BEEF-vdW gives neutral interstitial hydrogen (H$_{\mathrm{i}}$) in monoclinic In$_2$Ga$_5$As$_6$Sb (Cm) (42-site supercell) (remark: doubtful) a net spin magnetic moment per cell of 0.290 μB and a largest local magnetic moment (spin contribution) of 0.042 μB. r2SCAN gives a substitutional iridium impurity at the ruthenium site (Ir$_{\mathrm{Ru}}$) in rhombohedral Na$_4$RuH$_6$ (R$\bar{3}$c) (on 1 of 4 sublattice sites) (remark: doubtful) a net spin magnetic moment per cell of 0.407 μB and a largest local magnetic moment (spin contribution) of 0.039 μB. PBEsol+U+SOC gives a substitutional copper impurity at the magnesium site (Cu$_{\mathrm{Mg}}$) (site 2 of 2) in orthorhombic ordered Mg$_{0.75}$Cd$_{0.125}$Zn$_{0.125}$O (Cmmm) (on 1 of 12 sublattice sites) a net spin magnetic moment per cell of 0.995 μB, a largest local magnetic moment (spin contribution) of 0.676 μB and a max. abs. orbital moment on a single atom of 0.003 μB. rVV10 predicts that a substitutional phosphorus impurity at the selenium site (P$_{\mathrm{Se}}$) (next to 3 Ti) in trigonal TiSn$_2$S$_2$Se$_4$ (P$\bar{3}$m1) (on 1 of 16 sublattice sites) (remark: doubtful: the moment doesn't fit the electron count, so bands are partly filled on this k-mesh) has a net spin magnetic moment per cell of 0.555 μB and a largest local magnetic moment (spin contribution) of 0.074 μB. PBEsol predicts that a neutral Ge vacancy in SrGeN2 (I-42d) (32-atom cell) has a net spin magnetic moment per cell of 4 μB and a largest local magnetic moment (spin contribution) of 0.519 μB. HLE16 predicts that a neutral Ga-on-Te antisite in a sheet of HgGaTeI (36-atom cell) has a net spin magnetic moment per cell of 1 μB and a largest local magnetic moment (spin contribution) of 0.166 μB. r2SCAN+rVV10 gives a substitutional chromium impurity at the bismuth site (Cr$_{\mathrm{Bi}}$) in monoclinic Ba$_2$BiTaO$_6$ (on 1 of 4 sublattice sites) a net spin magnetic moment per cell of 3 μB and a largest local magnetic moment (spin contribution) of 2.570 μB. AM05+U gives Mn substituting for Mg (site 1 of 2) in Mg2SiO4 (P-3m1) (1 in 12) a net spin magnetic moment per cell of 5 μB and a largest local magnetic moment (spin contribution) of 4.681 μB. PBEsol gives a substitutional selenium impurity at the bromine site (Se$_{\mathrm{Br}}$) (4-fold site) in monoclinic ordered Cs$_{0.4}$Li$_{0.6}$Br (C2/m) (on 1 of 15 sublattice sites) a net spin magnetic moment per cell of 1 μB and a largest local magnetic moment (spin contribution) of 0.304 μB. HSE06 predicts that a neutral P vacancy (site 2 of 3) in In2PAs (Pmm2) (32-atom cell) (remark: doubtful) has a net spin magnetic moment per cell of 0.500 μB and a largest local magnetic moment (spin contribution) of 0.082 μB. PBEsol+D3 predicts that a neutral aluminum-site vacancy (V$_{\mathrm{Al}}$) (site 3 of 3) in trigonal ordered In$_{0.25}$Al$_{0.75}$As (P3m1) (32-site supercell) (remark: doubtful: the moment doesn't fit the electron count, so bands are partly filled on this k-mesh) has a net spin magnetic moment per cell of 0.795 μB and a largest local magnetic moment (spin contribution) of 0.194 μB. r2SCAN+D3(BJ) predicts that a substitutional vanadium impurity at the sulfur site in rhombohedral BaMgS$_2$O$_8$ (R$\bar{3}$) (16.7% V-doped) has a net spin magnetic moment per cell of 1 μB and a largest local magnetic moment (spin contribution) of 0.676 μB. r2SCAN gives a substitutional nitrogen impurity at the oxygen site (N$_{\mathrm{O}}$) (site 2 of 4) in monoclinic Ti$_3$SnO$_8$ (P2) (on 1 of 32 sublattice sites) a net spin magnetic moment per cell of 1 μB and a largest local magnetic moment (spin contribution) of 0.667 μB. LDA gives a substitutional copper impurity at the vanadium site (Cu$_{\mathrm{V}}$) in scheelite-type ScVO$_4$ (I4$_1$/a) (on 1 of 10 sublattice sites) a net spin magnetic moment per cell of 2.003 μB and a largest local magnetic moment (spin contribution) of 0.385 μB. LDA gives Te substituting for I (4-fold site) in RbMnI3 (P-1) (1 in 18) a net spin magnetic moment per cell of 1 μB and a largest local magnetic moment (spin contribution) of 4.464 μB. PBEsol predicts that V substituting for Al (4-fold site) in rhombohedral Al4C3 (R-3m) (1 in 36) (remark: doubtful: the moment doesn't fit the electron count, so bands are partly filled on this k-mesh) has a net spin magnetic moment per cell of 1.546 μB and a largest local magnetic moment (spin contribution) of 0.912 μB. PBEsol+SOC gives a neutral Cr vacancy in MgCrGaS4 (Imma) (28-atom cell) (remark: doubtful: the moment doesn't fit the electron count, so bands are partly filled on this k-mesh) a net spin magnetic moment per cell of 8.431 μB, a largest local magnetic moment (spin contribution) of 2.809 μB and a max. abs. orbital moment on a single atom of 0.034 μB. r2SCAN+rVV10 predicts that Sb substituting for Se (site 1 of 2) in Mo2VSe2Te4 (P3m1) (1 in 8) has a net spin magnetic moment per cell of 5 μB and a largest local magnetic moment (spin contribution) of 1.599 μB. HSE06 predicts that a substitutional aluminum impurity at the zinc site (Al$_{\mathrm{Zn}}$) in orthorhombic ordered Mg$_{0.5}$Zn$_{0.5}$S (Pmn2$_1$) (on 1 of 16 sublattice sites) (remark: doubtful) has a net spin magnetic moment per cell of 1 μB. PBEsol gives a neutral lanthanum-site vacancy (V$_{\mathrm{La}}$) in orthorhombic LaYSc$_2$O$_6$ (Pmn2$_1$) (40-site supercell) a net spin magnetic moment per cell of 3 μB and a largest local magnetic moment (spin contribution) of 0.364 μB. r2SCAN+rVV10 predicts that a substitutional lithium impurity at the germanium site (Li$_{\mathrm{Ge}}$) in scheelite-type ZrGeO$_4$ (on 1 of 10 sublattice sites) has a net spin magnetic moment per cell of 3 μB and a largest local magnetic moment (spin contribution) of 0.516 μB. r2SCAN+D3(BJ) predicts that a substitutional molybdenum impurity at the tantalum site (Mo$_{\mathrm{Ta}}$) in cubic KTaO$_3$ (Pm$\bar{3}$m) (on 1 of 8 sublattice sites) (remark: doubtful) has a net spin magnetic moment per cell of 0.333 μB and a largest local magnetic moment (spin contribution) of 0.188 μB. rev-vdW-DF2 gives As substituting for Te in In2TeSe (P-6m2) (12.5% As) (remark: doubtful) a net spin magnetic moment per cell of 0.226 μB and a largest local magnetic moment (spin contribution) of 0.015 μB. rVV10 predicts that a neutral boron-site vacancy (V$_{\mathrm{B}}$) in monoclinic MgB$_2$F$_8$ (C2/m) (33-site supercell) has a net spin magnetic moment per cell of 1 μB and a largest local magnetic moment (spin contribution) of 0.483 μB. TASK gives a neutral phosphorus-site vacancy (V$_{\mathrm{P}}$) (site 1 of 2) in orthorhombic K$_2$P$_3$ (Fddd) (40-site supercell) a net spin magnetic moment per cell of 1 μB and a largest local magnetic moment (spin contribution) of 0.160 μB. r2SCAN+D3(BJ) predicts that a neutral vanadium-site vacancy (v$_{\mathrm{V}}$) in hexagonal CsVI$_3$ (P6$_3$/mmc) (30-site supercell) (remark: not the ground state) has a net spin magnetic moment per cell of 13 μB and a largest local magnetic moment (spin contribution) of 2.648 μB. LDA gives a substitutional ruthenium impurity at the molybdenum site (Ru$_{\mathrm{Mo}}$) (site 2 of 2) in β′-MoO$_3$ (on 1 of 8 sublattice sites) (remark: doubtful: the moment doesn't fit the electron count, so bands are partly filled on this k-mesh) a net spin magnetic moment per cell of 1.627 μB and a largest local magnetic moment (spin contribution) of 0.755 μB. HLE16 predicts that In substituting for Si in Na4MgSi2Se6 (C2) (1 in 4) has a net spin magnetic moment per cell of 0.997 μB and a largest local magnetic moment (spin contribution) of 0.128 μB. PBEsol gives a neutral native nickel interstitial (Ni$_{\mathrm{i}}$) in tetragonal K$_3$NiO$_2$ (P4$_1$2$_1$2) (24-site supercell) a net spin magnetic moment per cell of 4 μB and a largest local magnetic moment (spin contribution) of 0.826 μB. SCAN+rVV10 gives a neutral Br vacancy (next to 2 Mg) in CsRb2MgBr5 (Immm) (36-atom cell) a net spin magnetic moment per cell of 1 μB and a largest local magnetic moment (spin contribution) of 0.036 μB. mBEEF predicts that Zn substituting for Al in a sheet of AlCl3 (1 in 8) has a net spin magnetic moment per cell of 1 μB and a largest local magnetic moment (spin contribution) of 0.091 μB. PBEsol gives a substitutional zinc impurity at the lithium site (Zn$_{\mathrm{Li}}$) (site 3 of 3) in monoclinic Li$_3$TaO$_4$ (P2/c) (on 1 of 12 sublattice sites) (remark: doubtful) a net spin magnetic moment per cell of 0.938 μB.